First-principles data

β-LiPb (Pm-3m), face: (1 0 0) by r2SCAN+rVV10 => mean surface energy of the equilibrium shape 0.58 J/m², flatness of the equilibrium shape 1, elongation of the equilibrium shape 1, sphericity of the equilibrium shape 0.97, formation energy of a 5 nm particle -0.212 eV per atom, share of the equilibrium shape on {100} 2 %
tetragonal Se1 Si1 Zr1 (P4/nmm), face: (0 0 1) by r²SCAN => mean surface energy of the equilibrium shape 0.38 J/m², share of the equilibrium shape on its main form of face 81 %, flatness of the equilibrium shape 8.76, elongation of the equilibrium shape 1, sphericity of the equilibrium shape 0.48, share of the equilibrium shape on {001} 81 %